Computed values

Holes in Ba2ZrTiN4 [P4mm, no. 99] was studied in r2SCAN + spin-orbit coupling (remark: The undoped crystal's own electrons and holes change the coefficient by 10 μV/K or more up to 10¹⁸ per cm³ at 900 K, and the second set's often at heavier doping and lower temperature too. Those values hang on the gap, and on giving electrons and holes the same relaxation time. r2SCAN usually makes a gap too narrow. HSE06 gives these bands a gap of 1.86 eV), where its largest ratio of power factor to scattering time at room temperature with a thermopower of at least 100 μV/K in magnitude equals 19 ×10¹⁰ W/(m K² s).

Within r2SCAN + spin-orbit coupling, holes in CaTe2F10 [C2/c, no. 15] (remark: The holes are so heavy that they may hop rather than move in bands, which the calculation assumes) is found to have a maximum PF/τ at room temperature of 7.0 ×10¹⁰ W/(m K² s), a maximum PF/τ at 600 K of 14 ×10¹⁰ W/(m K² s) and a maximum PF/τ at 900 K of 18 ×10¹⁰ W/(m K² s).

Within r2SCAN + spin-orbit coupling, holes in ZnGeSe2 [P3m1, no. 156] is found to have a maximum PF/τ at room temperature of 12 ×10¹⁰ W/(m K² s), a maximum PF/τ at 600 K of 35 ×10¹⁰ W/(m K² s) and a maximum PF/τ at 900 K of 59 ×10¹⁰ W/(m K² s).

Electrons in the conduction band of CaSn(AsO4)2 [C2/m, no. 12] was studied in HSE06 + spin-orbit coupling, where its maximum PF/τ at room temperature equals 2.8 ×10¹⁰ W/(m K² s), its maximum PF/τ at 600 K equals 7.8 ×10¹⁰ W/(m K² s) and its maximum PF/τ at 900 K equals 14 ×10¹⁰ W/(m K² s).